Computed values

compound; space group; theory; ideal switching field [MV/cm]
LiMnF3; #161; a switching path (energies and Berry phases in r2SCAN+U); 13.8
CaMg30TiO32; P4/mmm; a symmetry test for polarity (on r2SCAN+U's structure); 0
ordered Bi6W0.5Mo1.5TeO18; #1; a switching path (energies and Berry phases in r2SCAN); 7.2
Bi2ZnTiO6; #7; a switching path (energies and Berry phases in r2SCAN); 36.2
Y2Mo2O7; #88; a symmetry test for polarity (on r2SCAN+U's structure); 0
Bi2CdMnO6; #146; a switching path (energies and Berry phases in r2SCAN+U); 41.2
RbGeSbO5; #33; a switching path (energies and Berry phases in r2SCAN); 6.6
BaPb3Fe2Nb2O12; #31; a switching path (energies and Berry phases in r2SCAN+U); 2.5
LiAl2NbN4; #4; a switching path (energies and Berry phases in r2SCAN); 17.1
RbSnF3; #62; a symmetry test for polarity (on r2SCAN's structure); 0
ordered Mg0.5Zn0.5O; #156; a switching path (energies and Berry phases in r2SCAN); 16.5
LiFeO2; #33; a switching path (energies and Berry phases in r2SCAN+U); 24.0